DFT results

transition-state theory on HSE06//r²SCAN+rVV10 gives an isolated Au atom adsorbed on 1L-WSe2 at +1.5% biaxial strain (remark: the same calculation in r2SCAN+rVV10 missed its lab check on barriers; the prefactor is assumed, and may be tenfold off; only a scale, as the barrier is under 3 kT) a rate constant k_hop(25 °C) per path, easiest direction of 4.9e+12 s⁻¹, a rate constant k_hop(100 °C) per path, easiest direction of 6.5e+12 s⁻¹, a rate constant k_hop(250 °C) per path, easiest direction of 9.5e+12 s⁻¹ and a rate constant k_hop(400 °C) per path, easiest direction of 1.3e+13 s⁻¹. DFT (PBEsol) gives the band of the Mo-O stretch of O bonded to Mo (one mode per cell) at the reacting site after the step MoF6 → MoF5* + F* on bare monoclinic HfO2 (-111) slab (1.3 nm² cell) (remark: not checked against measurements; other bonds also changed, which the equation doesn't show; the product may have lower forms; rough, from few k-points) a total in-plane IR intensity per cell (both components added) of 160 km/mol. r²SCAN+rVV10 predicts that 4-atom Zn cluster on H-covered Si(100)-(2×1), each dimer atom bearing one H (unreacted with the surface) (remark: this method missed its lab check) has an energy difference between heaped or upright and flat-lying structures (former minus latter) of -0.07 eV. ωB97X-D3(BJ) gives the gas-phase reaction Ta(CH3O)Cl4 + CH3OH → Ta(CH3O)2Cl3 + HCl a Ta-O distance (new bond, first product) of 1.87 Å, a BO_Mayer(Ta–O) of the new bond in product 1 of 1.21, a Ta Hirshfeld charge (first product) of 0.69 e, a new H–Cl bond length in the second product of 1.28 Å and a Mayer bond order of the new H-Cl bond in the second product of 0.99. r²SCAN with semicore states predicts that an In atom (bonded to 5 O at 2.05 to 2.39 Å) in amorphous multicomponent oxide with In, Ga and Zn cations in a mole ratio of 1:4:1 (defect-free, quenched sample 8) (remark: such values missed their lab check, which had only other elements; a learned potential made the glass) has a C_Q(¹¹⁵In) of -205 MHz. r²SCAN+rVV10//rev-vdW-DF2 predicts that N2H4 adsorbed on Mo(321) precovered with 6.3 Br per nm² (1.11 nm² cell) (remark: the same calculation in rev-vdW-DF2 missed its lab check on clean surfaces) has an energy of adsorption (negative = exothermic) of -1.69 eV and an adsorption energy difference from the bare surface (positive if weaker) of 0.36 eV. LAK ΔSCF on r²SCAN geometries predicts that an O atom (bonded to 3 Hf at 1.98 to 2.17 Å; 3.7 Å from the defect's centre; 4.4 Å into the monoclinic HfO2(010) from the electrode's outer plane) at C on O's site (1.3 Å outside the electrode's outer plane) in a stack of Pt(111)/monoclinic HfO2(010)/Pt(111) stack (remark: atoms' shifts narrowly missed their lab check; one small model of the interface; atoms move off their sites; the shift's zero is unsure by a few tenths of an eV) has a ΔE_B(O 1s) with respect to the mean E_B 3 to 5.5 Å from the metal in monoclinic HfO2(010) without the defect of -0.02 eV. r2SCAN meta-GGA gives O diffusion along the Σ19 (331)[1-10] symmetric tilt grain boundary in fcc Cu (remark: this method missed its lab check) a segregation energy relative to the most stable site in bulk Cu (negative = favourable) of -1.04 eV. r²SCAN+rVV10 gives monolayer α-In2Se3-type In2Se2Te whose planes run Se, In, Se, In, Te from the bottom (the polar form is the one with its fourfold metal below, uniform polarization reversal at fixed lattice, starting with the fourfold metal below and sixfold above, s is the path length over all atoms) (remark: not checked against measurements; rough, as the gap is nearly or fully closed) a height of the central anion above the average metal height at s = 2.72 Å of -0.05 Å, a height of the central anion above the average metal height at s = 3.12 Å of -0.15 Å, a height of the central anion above the average metal height at s = 3.52 Å of -0.24 Å, a height of the central anion above the average metal height at s = 3.91 Å of -0.32 Å, a height of the central anion above the average metal height at s = 4.29 Å of -0.38 Å and a height of the central anion above the average metal height at s = 4.68 Å of -0.42 Å. RPBE//rev-vdW-DF2 predicts that IrCl3(ads) → IrCl2(ads) + Cl(ads) on Ir(111) at a B precoverage of 21.3 nm⁻² (1.03 nm² cell) (remark: the surface itself rearranges; it may split as it lands; the barrier may be too high, as the path starts above the reactants' lowest state; the saddle has no imaginary mode on a rigid slab; the search may have missed a lower arrangement of the layer) has an E_a from the adsorbed reactant of 0.42 eV. r²SCAN+rVV10 predicts that a bilayer of ZrSSe (Se-Zr-S from the bottom) on ZrSe2 with its upper layer shifted 1/6 of the cell's long diagonal from AbC CaB stacking (sites lettered from the bottom, anions in capitals, strained to a common lattice, AbC AbC is at 1/3) (remark: not checked against measurements) has an interlayer sliding energy measured from the AbC AbC registry of 54.80 meV per unit cell, a vertical separation between the closest atomic planes of neighboring layers of 3.443 Å and an electrostatic potential jump from the vacuum below to the vacuum above of 88.3 mV. r²SCAN+rVV10 with HSE06 band edges gives Zr substituting for Sb in orthorhombic Sb2Se3 (on the 4c site with 5 Se neighbours at a mean 2.84 Å) (remark: less sure for a partly filled d or f shell; this method missed its lab check) an E(+1/−1) - E_VBM of 1.11 eV and an E_CBM - E(+1/−1) of 0.30 eV. HISS + one-dimensional multiphonon theory with HSE06 coupling gives Al substituting for Si paired with interstitial H in 4H-SiC (on the quasi-cubic site of Si, net spin 1 μB at charge -1 and 0 μB at charge -2) (remark: one charge is never the lowest (negative U); the pair isn't bound at some charges; such values missed their lab check badly, and real capture can be far faster) a σ_n (direct multiphonon, 300 K, q = -1) of 3.4e-18 cm². r2SCAN meta-GGA predicts that O diffusion along the Σ19 (116)[1-10] symmetric tilt grain boundary in bcc W (remark: this method missed its lab check) has a Q ∥ [1-10] (incl. any defect formation) of 1.12 eV, a Q ∥ [33-1] (incl. any defect formation) of 3.54 eV, a change in diffusion activation energy from bulk to boundary (direction of lowest activation energy) of 0.95 eV and a ΔQ + E_seg for the direction of lowest activation energy, with ΔQ = Q_gb − Q_bulk of -2.66 eV. HSE06 on r²SCAN+rVV10 geometries predicts that (Mg, Ge)-codoped w-GaN with Mg on 12.5% and Ge on 12.5% of cation sites (stress-free, one quasi-random Ga36Mg6Ge6N48 cell, lowest unconstrained path found for polarization reversal in 48 formula units) (remark: not checked against measurements) has a polarization reversal barrier of 96.1 meV per formula unit. r²SCAN+rVV10 on r²SCAN geometries gives interstitial Ni in Si-rich a-SiN:H (13 at.% H) (charge +1, Fermi level at mid-gap, mean over cells' lowest sites) (remark: not checked against measurements; the glass is a bond-switching model; the glass settled further in some cells) an E_sol (ref. bulk Ni) of 1.62 eV and a solution energy relative to a free nickel atom of -3.22 eV. rev-vdW-DF2 gives an ordered monolayer of the sulfonic acid C10H5F17O3S (R-SO3H → RSO3* + H*, R = 1H,1H,2H,2H-perfluorodecyl, H* on a surface anion) on bare monoclinic ZrO2(001) (2.48 molecules per nm², 2 per cell) (remark: includes a rearrangement of the surface) a number of gauche defects in the chains of 0 per cell, an avg. no. of bonds to substrate of 2 per molecule and a mean bonding distance between oxygen in the molecule and zirconium in the surface of 2.25 Å. HSE06 ΔSCF on r²SCAN geometries predicts that In on Ga's site next to interstitial H in wurtzite GaN (P63mc) (charge -1, atom: N with 3 Ga at 1.89 to 1.95 Å and 1 In at 2.14 Å, 2.1 Å from the defect) (remark: such values missed their lab check) has a N 1s core-level shift relative to the perfect crystal of -1.02 eV. HISS predicts that interstitial O in amorphous InGaZnO4 of low density (5.53 g/cm³) (at a site where it rests at charge 0 as a peroxide ion, with O bonded to Ga at 1.87 Å, Zn at 1.95 Å, and O bonded to Zn at 1.96 Å, Zn at 2.19 Å) (remark: a learned potential made the glass; not checked against measurements, and a related check on crystals missed; a single hole may be bound too weakly; one site in one model; includes a lasting rearrangement of the glass) has an effective correlation energy U of -0.30 eV. HSE06 hybrid DFT predicts that Pb substituting for Zn in ZnSe (net spin 1 μB at charge +1 and 0 μB at charge 0) has a ΔQ in the one-dimensional configuration coordinate diagram (+1/0) of 2.34 amu^½ Å and a maximum displacement of any atom between the q = +1 and q = 0 geometries of 0.11 Å. transition-state theory with Eckart tunneling on ωB97M-V//ωB97X-D3(BJ) predicts that the bimolecular gas-phase O-transfer step from CoCl2 + N2O to CoOCl2 + N2 (remark: this method missed its lab check on rates; a far lower saddle may exist) has a log₁₀[k_∞(100 °C)/(cm³ molec⁻¹ s⁻¹)] of -32.5, a log₁₀[k_∞(200 °C)/(cm³ molec⁻¹ s⁻¹)] of -28.1, a log₁₀[k_∞(300 °C)/(cm³ molec⁻¹ s⁻¹)] of -25.2 and a log₁₀[k_∞(400 °C)/(cm³ molec⁻¹ s⁻¹)] of -23.1. DD-RSH-CAM gives Nb substituting for Mg in MgAl2O4 spinel (Fd-3m) a d_NN(Nb–O) at q = 0 of 2.01 Å, a distance of the Nb atom from the lattice site, charge 0 of 0.28 Å, a d_NN(Nb–O) at q = -1 of 1.99 Å, a distance of the Nb atom from the lattice site, charge -1 of 0.30 Å, a d_NN(Nb–O) at q = -2 of 1.99 Å and a distance of the Nb atom from the lattice site, charge -2 of 0.43 Å. HISS + one-dimensional multiphonon theory with HSE06 coupling predicts that Mn substituting for Ti in tetragonal SrTiO3 (net spin 3 μB at charge 0 and 4 μB at charge -1) (remark: the carrier changes its orbital on the way; depends on the cell's size; may include a distortion of the host itself; other routes probably dominate; such values missed their lab check badly, and real capture can be far faster) has a direct nonradiative multiphonon hole capture cross section at room temperature, initial charge state -1 of 1.4e-17 cm². r²SCAN+rVV10 gives a surface Ge atom (bonded to 3 Ge, and to O of the adsorbate; 0.6 Å below the adsorbate-free surface's top heavy atom; one of 2 alike) beside intact adsorbed O3 on bare Ge(100), with buckled dimers (p(2×2)) (coverage 0.78 per nm²) (remark: at best metastable, as a reacted form is lower) a shortest Ge–Ge bond length of 2.45 Å, a longest Ge–Ge bond length of 2.47 Å and a bond length between surface Ge and adsorbate O of 1.86 Å. r2SCAN meta-GGA gives a freestanding 0.5-nm-thick (0001)-oriented thin film of Cu2Al3 (P-3m1) (5 atomic layers, both faces Al-terminated and cut 0.95 Å above the next Cu layer) a relaxed d_1,2 (top layer = 1) of 0.719 Å, a relaxed d_2,3 (top layer = 1) of 0.942 Å and a relaxed d_3,4 (top layer = 1) of 0.942 Å. r²SCAN-D4//ωB97X-D3(BJ) predicts that the gas-phase dissociative electron attachment e⁻ + CoCp(C2Me2) → Co(C2Me2)⁻ + Cp (C2Me2: 2-butyne) (remark: not checked against measurements; a ground state's spin is unsure) has a thermodynamic threshold energy at 0 K of 3.48 eV. r²SCAN+rVV10 predicts that the band of the C-H stretch of CH bonded to two C and Ta (one mode per cell) at the reacting site after the step RuCp2 → Ru(C5H5)* + C5H5* on bare Ta(110) (1.2 nm² cell) (remark: the product may have lower forms) has a mean internuclear distance r of the bonds taking part in the stretch of 1.082 Å and a Cartesian interatomic force constant along the bond of 33.5 eV/Å². HSE06 hybrid DFT gives interstitial Zr in InP (in the lowest form on its migration path) (remark: the same calculation in r2SCAN missed its lab check) a principal value of the isotropic elastic dipole tensor, P, for q = +4 and E_F = E_VBM (positive = expansive) of 16.6 eV. optB88-vdW//rev-vdW-DF2 predicts that H2O(ads) on Ru(0001) with an initial acetylacetonate coverage of 2.5 per nm² (1.59 nm² cell, acac: acetylacetonate) (remark: the same calculation in rev-vdW-DF2 missed its lab check on clean surfaces) has an energy of adsorption (negative = exothermic) of -1.24 eV. PBEsol ΔSCF on HSE06 geometries gives an N atom (bonded to 1 N at 1.52 Å, 2 Si at 1.90 to 1.92 Å and 1 Ga at 2.13 Å; 0.0 Å from the defect's centre; 1.4 Å into the amorphous Si3N4 from the interface at the metal face (0001) of Al0.25Ga0.75N) at an N dangling bond (backed by two Si and one Ga) (charge +1; 1.4 Å into the amorphous Si3N4 from the interface at the metal face (0001) of Al0.25Ga0.75N) in a stack of Si3N4 on the polar faces of Al0.25Ga0.75N (remark: atoms' shifts narrowly missed their lab check; one small model of the interface) a ΔBE (N 1s, same atom, with defect minus without) of 1.79 eV, an initial-state term of ΔE_B(N 1s) relative to the same atom in the defect-free model of 2.33 eV and a contribution of final-state screening to the nitrogen 1s XPS shift compared with the same atom without the defect of -0.54 eV. LDA on r²SCAN+rVV10 geometries predicts that Si-for-Hf substitution at the (010)-plane 180° ferroelectric domain wall in o-phase (Pca2_1) Hf0.5Zr0.5O2 (with the tetragonal pattern kept and the polar layers in register, cations ordered in planes that alternate along c, at -2% biaxial strain across the polar axis, charge 0, defect at (0, 0, 0) of the non-polar parent's cell, one defect per 53 Å² of wall, wall moving with oxygen staying in its cation tetrahedron) (remark: not checked against measurements; the wall slides freely from some places) has a maximum cumulative energy rise as the domain wall passes the defect, easier direction of 0.857 eV and an E_a for domain-wall motion past the defect (overall, hard direction) of 0.869 eV. PW6B95-D3(BJ)//ωB97X-D3(BJ) gives the vapor-phase conversion of WO2Cl2 and SiCl3 into WO2Cl and SiCl4 by an abstraction mechanism (remark: the same calculation in ωB97M-V missed its lab check on activation energies; strong spin-orbit coupling is left out) an activation enthalpy ΔH‡ at 298 K for the doublet pathway from isolated reactants of 8.4 kJ/mol.